Calculated properties

r2SCAN predicts that the TaAg3O4(110) surface (I-43m) (remark: perhaps lowered by a distortion) has an E_surf of 0.62 J/m^2.
r2SCAN predicts that the Sn2Hf2Sr6Ba2O14SeS(001) surface (C2) has an E_surf of 0.50 J/m^2.
r2SCAN+U+rVV10 gives the ReMoCsO7(130) surface (Cc) (remark: perhaps lowered by a distortion) an E_surf of 0.33 J/m^2.
r2SCAN+rVV10 predicts that the (001) surface of Sc5N7 (P4/mmm) has an E_surf of 0.32 J/m^2.
r2SCAN predicts that the PbNi(001) surface (P4/nmm) has an E_surf of 0.20 J/m^2.
r2SCAN gives the Al4Ga2Be2O11(001) surface (C2/c) an E_surf of 1.37 J/m^2.
r2SCAN gives the Pt3Ni2(105) surface (I4/mmm) an E_surf of 1.75 J/m^2.
r2SCAN+rVV10 gives the Pb2Sr2TeSe3(100) surface (I4/mmm) an E_surf of 0.40 J/m^2.
PBEsol gives the Rh2SiSb(001) surface (P2_1/m) an E_surf of 1.12 J/m^2.
r2SCAN predicts that the (10-11) surface of SrPd5 (P6/mmm) has an E_surf of 1.44 J/m^2.
r2SCAN+rVV10 predicts that the (210) surface of RaTaO3 (Pm-3m) has an E_surf of 1.46 J/m^2.
r2SCAN+rVV10 gives the Bi7Li6Te14(3-1-24) surface (R-3) an E_surf of 0.38 J/m^2.